DFT results

the gas-phase ion-pair formation e⁻ + RuCpCl(CO)2 → RuCpCl(CO)⁻ + CO⁺ + e⁻ by ωB97M-V//ωB97X-D3(BJ) (remark: not checked against measurements) => thermochemical threshold at 0 K 13.91 eV
H-covered Si(001)-2×1, reaction SiH4(g) + H* → SiH3* + H2(g) (exchange with a surface group; the two bonds swap partners) at a surface Ge atom next to Si, cell cross-section 2.36 nm² parallel to the surface by r²SCAN+rVV10 (remark: not checked against measurements) => Ea (relative to the adsorbed state) 2.35 eV, TS energy vs. separated reactants 2.16 eV, reverse activation energy from the adsorbed products 2.48 eV, overall activation energy, largest rise from any state to a later one, with desorption included 2.35 eV
amorphous In-Ga-Zn-O (In:Ga:Zn = 1:3:6), Zn atom (bonded to 4 O; to 3 O without the defect; 3.68 Å from the defect) at interstitial H (charge +1; as a hydroxyl; nearest metals Ga at 2.4 Å, Zn at 2.4 Å, Zn at 2.6 Å, Ga at 3.2 Å and Zn at 3.4 Å) by HSE06 on r²SCAN geometries (remark: such values missed their lab check; a learned potential made the glass) => electric quadrupole interaction constant C_Q(⁶⁷Zn) 37.0 MHz
isolated W adatom on single-layer MoS2 by rev-vdW-DF2 (remark: the same calculation in r2SCAN+rVV10 missed its lab check on barriers; the adatom is metastable, as it's lower once it enters or rearranges the surface; it may sink or react before it hops; assumes that the spin changes freely along the path) => activation energy for adatom hopping along the easiest direction 0.779 eV